First-principles data

Rh7In (Fm-3m) / r²SCAN+SOC / density of states within about 0.4 eV of the Fermi energy 1.029 states/eV per atom
TaWV2S8 (P-6m2), neutral S-on-V antisite, 36-atom cell / optPBE-vdW / density of states within about 0.4 eV of the Fermi energy 0.405 states/eV per atom / electron spin polarization in an energy window around E_F -5.66 % / net spin magnetization integrated over the cell 4.32 μ_B / largest atomic spin magnetic moment 0.863 μ_B
Si3C2 (Imm2) / r2SCAN / density of states within about 0.4 eV of the Fermi energy 0.080 states/eV per atom
Bi3Sc8SbS4 (Fmm2) / r²SCAN+SOC / density of states within about 0.4 eV of the Fermi energy 0.494 states/eV per atom
TaSi7C8 (Cm), neutral tantalum antisite on the silicon site (site 7 of 7), cell size N_atoms = 32 / PBEsol / density of states within about 0.4 eV of the Fermi energy 0.248 states/eV per atom
AgMg2BaSi (I4mm), neutral silicon antisite on the magnesium site, cell size N_atoms = 25 / vdW-DF-cx / density of states within about 0.4 eV of the Fermi energy 0.423 states/eV per atom
SnTiZr2 (P4/mmm) / HSE06 / density of states within about 0.4 eV of the Fermi energy 0.897 states/eV per atom
SnPdAg2 (P-6m2), cadmium-for-palladium substitution, 1 of 9 replaced / r²SCAN+SOC (remark: doubtful) / density of states within about 0.4 eV of the Fermi energy 0.431 states/eV per atom
beta1-Ni3Si / LAK / density of states within about 0.4 eV of the Fermi energy 0.643 states/eV per atom
epsilon-FeSi-type NiSi, titanium-for-silicon substitution, 1 of 16 replaced / HSE06 / density of states within about 0.4 eV of the Fermi energy 0.284 states/eV per atom
Al3RhSc3Si2 (P-62m), zinc-for-aluminum substitution, 1 of 9 replaced / PBEsol / density of states within about 0.4 eV of the Fermi energy 0.336 states/eV per atom
PbSn2Pd9 (P-3m1) / r2SCAN / density of states within about 0.4 eV of the Fermi energy 0.455 states/eV per atom / Pd3Sn–Pd3Pb mixing energy (Pm-3m endmembers as reference) 2.393 meV atom⁻¹